First-principles data

Mo4N3 (space group I4/mmm) by LAK -> density of electronic states g(E) within roughly 0.2 eV on either side of the Fermi level 0.883 states/eV per atom
ordered InP0.5As0.5 (space group I-42d), ε_biax = +0.8% in the (100) plane by PBEsol -> mean atomic volume 27 Å³ per atom
ordered SnSe1.5Te0.5, ultrathin sheet, lattice parameters set to Pt2Se3Te values by PBE+D3(BJ) -> density of electronic states g(E) within roughly 0.2 eV on either side of the Fermi level 0.229 states/eV per atom
wurtzite InP by AM05 -> Θ_D (elastic) 294.4 K [experiment: InP (zincblende, F-43m): Debye temperature = 321 K (300 K)]
KCO2 (space group Pbam) by PBEsol -> electron effective mass 1.42 m₀
K2TaVO6 (space group Fm-3m) by MACE-MPA-0 (machine-learned potential) (remark: without LO-TO splitting) -> highest phonon wavenumber at q = 0 (without LO–TO splitting) 825 cm^-1
Nb2O5 (space group Pbam), +0.75% biaxial strain in the (001) plane by HSE06 -> computed electronic band gap 3.8 eV [experiment: unstrained Nb2O5 (U3O8 type): band gap = 3.3 eV]
NiW (space group Pmm2) by PBEsol -> longest Ni bond length in the first coordination shell 2.979 Å
MgZnW2O8 (space group P2), ε_biax = +1% in the (001) plane by PBEsol (remark: doubtful) -> reciprocal of the direction-averaged inverse hole effective mass 2.304 m₀
WMo4S10 (space group Cm) by GFN1-xTB (tight binding) (remark: doubtful) -> electron effective mass 0.80 m₀
HfNi2 (space group Fd-3m), lattice parameters set to HfZn2 values by r²SCAN -> computed electronic band gap 0.0 eV
BPS4 (space group I222), +3.6% biaxial strain in the (001) plane by PBEsol+D3(BJ) -> E_strained − E_unstrained 13.63 meV atom⁻¹, mean in-plane stress σ_∥ (positive = tensile) 3.355 GPa
RuCoIrSi6 (space group I4mm) by PBE -> DOS at E_F 0.437 states/eV per atom
Hf2ZrTiS8 (space group P2/m) by PBE -> computed electronic band gap 0.4 eV
Au3TaS2Te2 (space group Cmm2), ε_biax = -2.4% in the (010) plane by PBE -> computed electronic band gap 0.7 eV
Na3OI (space group Pm-3m), +2.4% biaxial strain in the (001) plane by PBE -> computed E_g^dir 1.844 eV